DFT results

| formula | space group | case | functional | result |
|---|---|---|---|---|
| Ag₂GaAlTe₄ | Fmm2, orthorhombic | - | r²SCAN | calculated band gap 0.5 eV |
| Ti5Cu2Al3 | P-1 | neutral Cu-on-Ti antisite (next to 8 Al and 4 Ti), 30-atom cell, from the pure elements | PET-OMAD-S (machine-learned potential) | formation energy 0.6 eV |
| NaLiMn₂Cl₆ | R3, rhombohedral | - | r2SCAN+rVV10 | volume 21 Å³ per atom |
| (110) Fe₂CoNi surface | Pmmm, orthorhombic | film thickness 4.0 Å | vdW-DF2 | work function 4.7 eV |